First-principles data

When HfSnSe4 [Cmmm] is calculated with CHGNet 0.3.0 (machine-learned potential), the volume is 28 Å³/atom.